gaseous TiF(OH)3, name: fluorotrihydroxotitanium by binary-encounter-Bethe (BEB) theory on G0W0 levels//ωB97X-D3(BJ) (remark: not checked against measurements) → total electron-impact ionization cross section Q_ion(15 eV) 0.738 Å², total electron-impact ionization cross section Q_ion(20 eV) 2.80 Å², total electron-impact ionization cross section Q_ion(30 eV) 5.98 Å², total electron-impact ionization cross section Q_ion(50 eV) 9.15 Å², total electron-impact ionization cross section Q_ion(70 eV) 10.3 Å², total electron-impact ionization cross section Q_ion(100 eV) 10.7 Å²
gaseous TiF4(OH2), name: aquatetrafluorotitanium by binary-encounter-Bethe (BEB) theory on G0W0 levels//ωB97X-D3(BJ) (remark: not checked against measurements) → total electron-impact ionization cross section Q_ion(15 eV) 0.0549 Å², total electron-impact ionization cross section Q_ion(20 eV) 1.64 Å², total electron-impact ionization cross section Q_ion(30 eV) 4.76 Å², total electron-impact ionization cross section Q_ion(50 eV) 8.09 Å², total electron-impact ionization cross section Q_ion(70 eV) 9.57 Å², total electron-impact ionization cross section Q_ion(100 eV) 10.3 Å²